Computed values

Bi2FeInO6 (P21/c) / r2SCAN+U / net magnetic moment μ: 0.00 μB per atom